First-principles data

* Ce-substituted Hf0.5Zr0.5O2 (monoclinic, P21/c) with a Ce cation fraction of 3.12%, fully relaxed Zr16Hf15CeO64 supercell, one special quasi-random structure: r2SCAN+rVV10 average dynamical charge of Ce, Born (transverse) 5.47 e, average dynamical charge of Hf, Born (transverse) 5.20 e, average dynamical charge of Zr, Born (transverse) 5.27 e, average dynamical charge of O, Born (transverse) -2.62 e
* O-site N dopant in amorphous InGaZnO (In/Ga/Zn = 2/1/3), at an O site with original In–O bond lengths of 2.19, 2.22, 2.23 and 2.25 Å: DFT-r2SCAN (remark: a learned potential made the glass; not checked against measurements, and a related check on crystals missed; the RPA puts such levels lower in energy; one site in one model) (1+/1-) transition level below the conduction band 0.56 eV
* direct dissociation of CN* to adsorbed C and adsorbed N over Mo(321): rev-vdW-DF2 transition-state C–N bond length for the bond being broken 2.05 Å, abs(ν_imag) at the TS, rigid slab 318 1/cm, net Bader charge of the adsorbate at the transition state -1.95 e, ZPE difference between transition state and initial state -0.05 eV
* MeOH adsorbed on dried amorphous SiO2, with strained, exposed Si and 1.4 free OH per nm², undissociated, 0.69 molecules/nm²: r2SCAN+rVV10 (remark: one small patch, and a learned potential made the glass; the surface is metastable, as it has a lower form) E_def,surf 0.80 eV, adsorbate distortion energy 0.08 eV, interaction energy (E_int) of the distorted fragments, adsorbate and surface -2.20 eV, ΔE_c,nl on adsorption (nonlocal dispersion term) -0.17 eV, adsorption-induced change in zero-point energy 0.10 eV, top harmonic vibrational wavenumber of the adsorbate 3664 1/cm